First-principles data

α-cristobalite SiO2(101) slab bearing 4.9 single silanols (≡Si-OH) per square nanometer of surface, band of the antisymmetric Si-O stretch of O bonded to Mg and two Si (mixed with the bend of OH bonded to Si; 2 modes per cell) at the reacting site before the step Mg-O-H* + Hf(NMe2)4 → Mg-O-Hf(NMe2)3* + HNMe2 (earlier: MgCp2 binds at O-H and loses Cp as CpH, then H2O replaces the grafted group's Cp with OH, releasing CpH), cell area 1.6 nm² by r²SCAN+rVV10 (remark: such values missed their lab check in r2SCAN+rVV10; other bonds also changed, which the equation doesn't show) => minimum harmonic wavenumber among the band's modes 977 cm⁻¹, highest harmonic frequency in the band 987 cm⁻¹, harmonic IR band position for out-of-plane polarization 986 cm⁻¹, ν̃_harm for in-plane polarised light 979 cm⁻¹
4H-SiC (P63mc, #186), vanadium at the Si position, most stable configuration of each charge state by r²SCAN (remark: not checked against measurements) => V_rel (q = 0) 3.8 Å³, slope of the defect formation energy versus biaxial strain in the (001) plane (tensile positive) for charge state 0 -122 meV/%, lowest slope of formation energy vs. tensile strain among defect orientations, uniaxial stress along [100], charge 0 -55 meV/%, strain derivative of the defect formation energy for uniaxial stress along [100] (tensile strain positive), charge state 0, maximum over defect orientations -36 meV/%